Calculated properties

formula & space group & functional & remark & average electron effective mass [m₀] \\
\hline
Al$_{7}$As$_{3}$P$_{2}$Sb$_{2}$ & R3m, no. 160 & HISS & - & 0.33 \\
IrNaS$_{2}$ & R-3m, no. 166 & optB88-vdW & - & 0.37 \\
CdI$_{2}$O$_{2}$Pb$_{2}$ & C2/m, no. 12 & LDA & doubtful & 0.39 \\
As$_{4}$In$_{5}$Sb & I-4m2, no. 119 & rMGGAC & - & 0.07 \\
InN$_{4}$Sc$_{2}$Y & Cmmm, no. 65 & PBEsol & - & 0.28 \\
Al$_{3}$AsSb$_{2}$ & Imm2, no. 44 & LMBJ & - & 0.30 \\
Y2In2GaN5 & R-3m & r2SCAN+rVV10 & - & 0.17 \\
Ca2ZnO2ClBr & I4mm & GAM & - & 0.34 \\
Cd$_{2}$SSe$_{2}$Sn & P3m1, no. 156 & AM05 & doubtful & 0.66 \\
BiI$_{2}$LuO$_{2}$ & P4mm, no. 99 & TASK & - & 0.31 \\
CaMgO$_{6}$Ti$_{2}$ & R3, no. 146 & revTPSS & - & 3.56 \\
PbSeSn$_{4}$Te$_{4}$ & I4mm, no. 107 & r²SCAN & doubtful: the gap is so narrow that the bands may be inverted & 0.20 \\
Ba$_{2}$NbO$_{7}$Ta & Cm, no. 8 & PBEsol & - & 0.55 \\
BaN$_{2}$Sr$_{4}$Te$_{2}$ & C2/m, no. 12 & r²SCAN & - & 0.68 \\
Cd2HgZnTe4 & R3m & r²SCAN & - & 0.06 \\
CsNbRb$_{2}$Se$_{3}$Te & Cm, no. 8 & vdW-DF3-opt2 & - & 1.18 \\